crystal  functional  remark  result
film of crystalline Nb₃TiN₄ on HfO₂  DFT (r2SCAN)  a learned potential made the glass  work function of the parted electrode 2.808 eV; unrelaxed work of separation 2.237 J/m²
rhombohedral InSe(0001) with a cubic PtSn₂(111) overlayer  r2SCAN+rVV10  -  shortest distance across 3.11 Å; interface dipole -0.13 eV
rhombohedral Bi₂Se₃(0001) with a tetragonal Nb₄N₅(100) overlayer  r2SCAN+rVV10  this method failed a lab check: work of separation  work of separation 1.35 J/m²
orthorhombic LaYO₃(100) with a cation-ordered rock-salt Li₃NbO₄(110) overlayer  r2SCAN+rVV10  -  work of separation 1.02 J/m²; shortest distance across 1.82 Å; interface dipole -0.32 eV
rhombohedral Ga₂O₃(011̄2) with a hexagonal Ti₂AlC(0001) overlayer  r2SCAN+rVV10  -  shortest distance across 1.97 Å; interface dipole 1.07 eV
I-42d CdSnAs2(100) on P-4m2 InGaSb2(001) [zincblende (100)], fit 3  r2SCAN+rVV10  not checked against measurements  valence offset (film less substrate) -0.46 eV; conduction offset (film less substrate) -0.31 eV
amorphous SiO₂/largely crystalline HfO₂ with a layer of Sn oxide  r2SCAN with HSE06's opening  a learned potential made the glass  computed slab gap 3.574 eV
Fe(110)/LiGaO₂(010) interface  r2SCAN+rVV10 with HSE06 band edges  -  electron barrier 1.20 eV
P6/mmm TaB2(10-12) on P4mm BaTiO3(100)  r2SCAN+rVV10  this method failed a lab check: work of separation  work of separation 2.38 J/m²
Cd(0001)/NiGe(011) interface  r2SCAN+rVV10  -  work of separation 1.38 J/m²; work of adhesion (at most twice the metal's surface energy) 0.92 J/m²; contact angle 0 degrees; spacing 2.02 Å
tetragonal ZnSiAs₂(100) with a tetragonal W₂B(001) overlayer  r2SCAN+rVV10  -  shortest distance across 2.52 Å; interface dipole 0.23 eV
monoclinic ScNbO₄(010) contacted by tetragonal Ti₃Ge(110)  r2SCAN+rVV10 with HSE06 band edges  this method failed a lab check: a barrier's change between two metals on one substrate  electron barrier 0.81 eV; hole barrier 4.33 eV
MgB₂ in contact with β-Ga₂O₃(100)  DFT (r2SCAN)  -  interface energy -1.16 J/m²
tetragonal ZnGa₂Te₄(100) with an orthorhombic SrZrO₃(010) overlayer  r2SCAN+rVV10  -  work of separation 0.33 J/m²; shortest distance across 2.74 Å; interface dipole -1.10 eV
tetragonal Cu₂CdGeSe₄(103) with a hexagonal SrAg₅(0001) overlayer  r2SCAN+rVV10  this method failed a lab check: work of separation  work of separation 1.33 J/m²
TiO₂(110) (P4₂/mnm) contacted by tetragonal PdHg(101)  r2SCAN+rVV10 with HSE06 band edges  this method failed a lab check: a barrier's change between two metals on one substrate  electron barrier 0.52 eV; hole barrier 2.85 eV
cubic LuS(100) with a hexagonal MnAs(101̄0) overlayer  r2SCAN+rVV10  -  work of separation 1.76 J/m²; shortest distance across 2.77 Å; contact potential 2.45 eV
crystalline Al on amorphous HfO2 with 2 O/nm² between them  r2SCAN with HSE06 band edges  a learned potential made the glass; doubtful  hole barrier 4.293 eV
Al₃Sc(111)/YSi(010) interface  r2SCAN+rVV10  -  work of separation 1.85 J/m²; work of adhesion (at most twice the metal's surface energy) 1.85 J/m²; contact angle 76 degrees; spacing 2.60 Å
orthorhombic Ta₃N₅(110) with a hexagonal Re(101̄1) overlayer  r2SCAN+rVV10  -  shortest distance across 2.05 Å; interface dipole 0.92 eV
Pnma CaZrO3(010) on Fm-3m Al(100)  r2SCAN+rVV10  carriers leaked into the film; this method missed its lab check  electronic permittivity of the film along the normal 4.23
Pt₃In in contact with ZnO(0001̄)  DFT (r2SCAN)  -  interface energy 0.83 J/m²
film of crystalline MoPt on HfSiO₄, with 4.5 interfacial O atoms per nm²  DFT (r2SCAN)  a learned potential made the glass  work function of the parted electrode 5.676 eV; unrelaxed work of separation 1.872 J/m²
Fm-3m CaO(100) on C2/c Y2GeO5(10-1)  r2SCAN+rVV10 with HSE06 band edges  -  valence offset (film less substrate) 1.59 eV; conduction offset (film less substrate) 1.04 eV